Computed values

When bis(ethylbenzene)molybdenum adsorbed on a full inhibitor layer of pyridine (bound by pyridine → C5H4N* + ½ H2; 4.7 per nm²) on W (110), bare (in-plane cell area 1.48 nm²) is calculated with r2SCAN+rVV10, the minimum molecule–inhibitor H–H distance is 2.15 angstrom, the elevation of the precursor's Mo above the highest non-hydrogen atom of the undisturbed layer is 3.4 angstrom and the total Bader charge of the adsorbed molecule is 0.02 e.
When tetrakis(dimethylamido)hafnium adsorbed on a full inhibitor layer of pivalic acid (bound by tBuCOOH → C5H9O2* + ½ H2; 3.4 per nm²) on Cu (111), bare (in-plane cell area 1.48 nm²) is calculated with r2SCAN+rVV10, the minimum molecule–inhibitor H–H distance is 2.27 angstrom, the elevation of the precursor's Hf above the highest non-hydrogen atom of the undisturbed layer is 4.0 angstrom and the total Bader charge of the adsorbed molecule is 0.01 e.
When bis(ethylcyclopentadienyl)ruthenium adsorbed on a full inhibitor layer of diethyl sulfide (bound by Et2S → C2H5S* + C2H5*; 2.5 per nm²) on bare Ru(0001) (1.57 nm² cell) is calculated with r2SCAN+rVV10, the minimum molecule–inhibitor H–H distance is 2.06 angstrom, the elevation of the precursor's Ru above the highest non-hydrogen atom of the undisturbed layer is 3.0 angstrom and the total Bader charge of the adsorbed molecule is -0.01 e.
When tricarbonyl(trimethylenemethane)ruthenium adsorbed on a full inhibitor layer of 1-hexyne (bound by BuCCH → C6H9* + ½ H2; 5.6 per nm²), less one molecule per cell, on bare TiN(100) (1.78 nm² cell) is calculated with r2SCAN+rVV10, the minimum molecule–inhibitor H–H distance is 2.30 angstrom, the elevation of the precursor's Ru above the highest non-hydrogen atom of the undisturbed layer is 1.8 angstrom and the total Bader charge of the adsorbed molecule is -0.02 e.